Simulation summary

4H-SiC, (Nᵢ–Cl(C)) defect complex, minimum-energy configuration at every charge state; HSE (remark: not checked against measurements); change in defect formation energy at -1.5% volumetric strain under hydrostatic deformation, charge state 0: 357 meV; change in defect formation energy at +1.5% volumetric strain under hydrostatic deformation, charge state 0: -350 meV; change in defect formation energy at -2% biaxial strain in the (001) plane for charge state 0: 191 meV; change in defect formation energy at +2% biaxial strain in the (001) plane for charge state 0: -223 meV; formation enthalpy change of the defect in charge state 0 with uniaxial loading along [100] to -1% strain, preferred orientation: 36 meV; formation enthalpy change of the defect in charge state 0 with uniaxial loading along [100] to +1% strain, preferred orientation: -46 meV
amorphous In-Ga-Zn oxide (In:Ga:Zn = 1:3:6), O atom (bonded to 1 In and 2 Ga; to 1 In, 2 Ga and 1 Zn without the defect; 2.93 Å from the defect) at an O vacancy with one H 4.2 Å away (charge -1; as H on metal; the missing O was bonded to 1 Ga and 3 Zn; the metals nearest to the vacant site are Zn at 1.4 Å, Zn at 1.4 Å, Zn at 1.6 Å, Zn at 3.4 Å and Zn at 3.4 Å); r²SCAN (remark: not checked against measurements; a learned potential made the glass; metals trap two of the electrons, and in HSE06 such forms are almost never as stable as charge +1; without the cell's charged background, about 0.2 eV higher per unit of positive charge; with the core hole its sign may differ); ΔE_B(O 1s, initial state) with respect to the pristine-film O average: -0.29 eV; initial-state O 1s core-level binding energy shift relative to the same atom in the defect-free structure: -0.22 eV
Ga-Zn-O in the amorphous phase (Ga:Zn at. ratio 1:1), Zn atom (with a share of the trapped electrons; neighbours O at 1.92, 2.22 and 2.30 Å; nearest metal Zn at 2.39 Å; 1.66 Å from the defect) at an O vacancy holding one H (charge -1; as H on metal; the missing O was bonded to 1 Ga and 3 Zn; nearest metals Zn at 1.7 Å, Ga at 1.7 Å, Zn at 1.8 Å, Zn at 2.1 Å and Zn at 3.7 Å); r²SCAN (remark: not checked against measurements; a learned potential made the glass; it may ionize in a larger cell; metals trap two of the electrons; without the cell's charged background, about 0.2 eV higher per unit of positive charge; with the core hole its sign may differ); ΔE_B(Zn 1s, initial state) with respect to the pristine-film Zn average: 0.30 eV; initial-state Zn 1s core-level binding energy shift relative to the same atom in the defect-free structure: 0.17 eV
clean 2×1-reconstructed Ge(001) surface, band of the Si-H stretch of SiH bonded to two Cl and Ge (one mode per cell) at the reacting site after the step SiH2Cl2(g) → SiHCl2* + H* (at the two atoms of one dimer (bare Ge and bare Ge)), 2.6 nm² surface cell; r²SCAN+rVV10 (remark: not checked against measurements; the product may have lower forms); IR band intensity per simulation cell (electric field along the surface normal): 0.7 km/mol
reaction Rh(EtCp)(cod)* → Rh(cyclo[CCH2CH2CHCHCH2CH2CH])(EtCp)* + H* on Rh(211) precovered with 7.9 NH per nm², 1.78 nm² cell, cod: 1,5-cyclooctadiene; rev-vdW-DF2 (remark: this method missed its lab check on clean surfaces' barriers; any barrier to entering the layer is left out); transition-state energy referenced to the vapour-phase reactant: -0.31 eV
corundum (Al₂O₃), (Mg(Al)–Cl(O)) defect complex, charge +1, spin 1/2, about C1 symmetry, nucleus: O with 3 Al at 1.86 to 2.02 Å, with the most spin; r²SCAN on HSE06 geometries (remark: this charge is never the stable one; in a test radical the isotropic part was over 25% off the all-electron value); isotropic hyperfine parameter a for ¹⁷O: -80.8 MHz; anisotropic part b of the ¹⁷O hyperfine interaction (A∥ = a_iso + 2b): -93.3 MHz
single arsenic vacancy near the interface of fully strained In₀.₅Ga₀.₅P on (001)-oriented GaAs, d = 7.7 Å from interface 1 into GaAs, NN: 4 Ga; HSE (remark: one site in one model); total spin magnetic moment (q = -1): 0.00 μ_B; shortest Ga···Ga separation across the vacancy, charge state -1: 2.80 Å
amorphous InGaZnO₄ with 6.9 OH groups/nm², surface O atom (bonded to H and Ga, and to W of the adsorbate; donating an H bond to O; 1.4 Å below the adsorbate-free surface's top heavy atom) beside the adsorbed product of the step O-W(NtBu)2(NMe2)* + H2O → O-W(NtBu)2(OH)* + HNMe2 (earlier: W(NtBu)2(NMe2)2 binds at O-H and loses NMe2 as HNMe2), at a coverage of 0.86/nm²; r²SCAN+rVV10 (remark: one small patch, and a learned potential made the glass; the surface is metastable, as it has a lower form; the product may have lower forms); bonded O–H distance: 0.97 Å; bonded O–Ga distance: 2.01 Å; distance from surface O to the bonded W atom of the adsorbate: 2.12 Å; H···acceptor distance of the hydrogen bond donated to O: 2.22 Å